With DFT (r2SCAN), we obtain for an ilmenite BiNaO3(0001) slab (against: water) a semilocal ionisation energy of 6.09 eV and a semilocal electron affinity of 4.37 eV. With DFT (r2SCAN), we obtain for a Cd2CaAs2(11-20) slab [P-3m1] (atoms: as cut) a semilocal ionisation energy of 3.95 eV and a semilocal electron affinity of 3.08 eV.